{"formula": "layered hexagonal (held flat) Al0.67Sc0.33N with As on 2.08% of the anion sites", "case": "stress-free, one quasi-random Al32Sc16N47As cell", "xc": "r²SCAN+rVV10", "effective coordination number of arsenic": 5.0, "mean bond length at As sites [Å]": 2.319}